Simulation summary

## Ta2W3 in R-3m, (10-11) surface, 15.0 Å film
vdW-DF-cx results
remark: doubtful: it includes the strain energy of another functional's geometry
surface energy per unit area: 4.1 J/m2

## K3Na3Bi2 in P3m1, Rb substituting for K (next to 4 Bi, 1 K and 6 Na), 1 in 12
r²SCAN+D4 results
substitution energy: 0.2 eV

## Au3Cu2 in Immm, (001) surface, 22.5 Å film
TM results
density of states within about 0.2 eV of the Fermi energy: 0.295 states/eV per atom

## InAl3N4 in P21
evGW0@r²SCAN results
computed maximum gap around the Fermi energy: 4.166 eV
computed HOMO-LUMO energy gap ΔEHL: 4.166 eV